{"compound": "Cl-covered Si(001)-2×1, with one Ge atom just under the site", "system": "reaction H(g) + Cl* → HCl(g) (abstraction by a radical) at a surface Si atom, 2.36 nm² cell", "method": "transition-state theory on rev-vdW-DF2//r2SCAN+rVV10", "remark": "r2SCAN+rVV10 missed its lab check on barriers", "log rate (base 10, s⁻¹ per free site) with the gas at 1 Torr as the initial state, at 400 °C": 5.3, "log rate (base 10, s⁻¹ per free site) with the gas at 1 Torr as the initial state, at 600 °C": 5.4}
{"compound": "H-saturated 4H-SiC(0001) with single-bilayer steps", "system": "reaction SiH2(g) + H* → SiH3* (insertion in a surface bond) at a surface C atom at a step's edge, 2.62 nm² supercell", "method": "transition-state theory on ωB97M-V//r2SCAN+rVV10 with a CCSD(T) cluster correction", "remark": "not checked against measurements; a barrierless path may exist; a structure isn't fully relaxed", "log rate (base 10, s⁻¹ per free site) with the gas at 1 Torr as the initial state, at 1100 °C": 0.2, "log rate (base 10, s⁻¹ per free site) with the gas at 1 Torr as the initial state, at 1350 °C": 0.7, "log rate (base 10, s⁻¹ per free site) with the gas at 1 Torr as the initial state, at 1600 °C": 1.1}
{"compound": "hydrogen-terminated silicon (110) with one Si-H bond per top-layer atom", "system": "etch step (*Si)(*SiH)2SiF + HCl(g) → (*SiH)2SiClF + *SiH (HCl breaking the Si-Si back bond), cell area 1.25 nm²", "method": "transition-state theory on HSE06-D3(BJ)//r2SCAN+rVV10 with a ωB97M-V cluster correction", "remark": "r2SCAN+rVV10 missed its lab check on barriers", "log10 of the rate of passage through the TS in s⁻¹ per free site from the gas-phase reactant at 1 Torr and 25 °C": -32.0, "log10 of the rate of passage through the TS in s⁻¹ per free site from the gas-phase reactant at 1 Torr and 250 °C": -17.0, "log10 of the rate of passage through the TS in s⁻¹ per free site from the gas-phase reactant at 1 Torr and 600 °C": -8.9, "log10 of the rate constant in s⁻¹ for reaction from the adsorbed state at 25 °C": -26.3, "log10 of the rate constant in s⁻¹ for reaction from the adsorbed state at 250 °C": -10.0}
{"compound": "amorphous SiO2 with a surface concentration of 1.4 free –OH sites/nm²", "system": "etch step (*O)3Si(OH) + HF(g) → (*O)2SiF(OH) + *OH (HF breaking the Si-O back bond), at the silicon atom originally bound to oxygen at 1.62, 1.63, 1.65 and 1.66 Å, with the 1.66 Å bond being cleaved, 1.45 nm² slab model", "method": "transition-state theory on rev-vdW-DF2//r2SCAN+rVV10", "remark": "r2SCAN+rVV10 missed its lab check on barriers; one patch of a glass that a learned potential made; one site of one small amorphous model; the surface is metastable, as it has a lower form", "log10 of the rate of passage through the TS in s⁻¹ per free site from the gas-phase reactant at 1 Torr and 25 °C": -2.9, "log10 of the rate of passage through the TS in s⁻¹ per free site from the gas-phase reactant at 1 Torr and 250 °C": -0.7, "log10 of the rate of passage through the TS in s⁻¹ per free site from the gas-phase reactant at 1 Torr and 600 °C": 0.6, "log10 of the rate constant in s⁻¹ for reaction from the adsorbed state at 25 °C": 1.2, "log10 of the rate constant in s⁻¹ for reaction from the adsorbed state at 250 °C": 5.7, "log10 of the rate constant in s⁻¹ for reaction from the adsorbed state at 600 °C": 8.1}
{"compound": "NH2/NH-terminated β-Si3N4(0001) (6.0 NH2/nm², 6.0 NH/nm²)", "system": "etch step (*N)2(*NH)Si(OH) + HF(g) → (*N)(*NH)SiF(OH) + *NH (HF breaking the Si-N back bond (to *N)), cell area 1.50 nm²", "method": "transition-state theory on r2SCAN+rVV10", "remark": "this method missed its lab check on barriers; a higher saddle may lie on the way", "log10 of the rate of passage through the TS in s⁻¹ per free site from the gas-phase reactant at 1 Torr and 250 °C": -9.4, "log10 of the rate of passage through the TS in s⁻¹ per free site from the gas-phase reactant at 1 Torr and 600 °C": -4.7, "log10 of the rate constant in s⁻¹ for reaction from the adsorbed state at 25 °C": -20.3, "log10 of the rate constant in s⁻¹ for reaction from the adsorbed state at 250 °C": -6.2, "log10 of the rate constant in s⁻¹ for reaction from the adsorbed state at 600 °C": 1.3}
{"compound": "otherwise H-covered Ge(110)", "system": "reaction Ge2H6(g) → GeH3* + GeH3* (dissociative adsorption) at two bonded surface atoms (bare Ge and bare Ge), 1.36 nm² cell", "method": "transition-state theory on r2SCAN+rVV10", "remark": "this method missed its lab check on barriers", "log rate (base 10, s⁻¹ per free site) with the gas at 1 Torr as the initial state, at 300 °C": -1.8, "log rate (base 10, s⁻¹ per free site) with the gas at 1 Torr as the initial state, at 400 °C": -1.3, "log rate (base 10, s⁻¹ per free site) with the gas at 1 Torr as the initial state, at 500 °C": -0.9, "log10 of the rate constant in s⁻¹ from the adsorbed state at 300 °C": 5.7, "log10 of the rate constant in s⁻¹ from the adsorbed state at 400 °C": 6.7, "log10 of the rate constant in s⁻¹ from the adsorbed state at 500 °C": 7.4}
{"compound": "(11-20)-oriented α-AlF3", "system": "ligand transfer F* + HCl → Cl* + HF, which hands Cl to a top Al atom (originally bonded to 5 F), 1.39 nm² supercell", "method": "transition-state theory on rev-vdW-DF2//r2SCAN+rVV10", "remark": "r2SCAN+rVV10 missed its lab check on barriers; a lower path may exist; the products lie above the transition state", "lg(r/s⁻¹) per free surface site at 250 °C, starting from the gas at a pressure of 1 Torr": 4.7, "lg(r/s⁻¹) per free surface site at 350 °C, starting from the gas at a pressure of 1 Torr": 4.3, "log10 of the rate constant (s⁻¹) from the adsorbed state at 150 °C": 8.1, "log10 of the rate constant (s⁻¹) from the adsorbed state at 250 °C": 9.1, "log10 of the rate constant (s⁻¹) from the adsorbed state at 350 °C": 9.7}
{"compound": "clean (2×4)-reconstructed (001) surface of InP with mixed dimers", "system": "reaction AsH3(g) → AsH2* + H* (dissociative adsorption; AsH2 goes to the In atom and H to the P atom) at the two atoms of one dimer (bare In and bare P), 2.77 nm² supercell", "method": "transition-state theory on r2SCAN+rVV10", "remark": "this method missed its lab check on barriers", "log rate (base 10, s⁻¹ per free site) with the gas at 1 Torr as the initial state, at 400 °C": 0.3, "log rate (base 10, s⁻¹ per free site) with the gas at 1 Torr as the initial state, at 550 °C": 0.8, "log rate (base 10, s⁻¹ per free site) with the gas at 1 Torr as the initial state, at 700 °C": 1.2, "log10 of the rate constant in s⁻¹ from the adsorbed state at 400 °C": 6.5, "log10 of the rate constant in s⁻¹ from the adsorbed state at 550 °C": 7.5, "log10 of the rate constant in s⁻¹ from the adsorbed state at 700 °C": 8.2}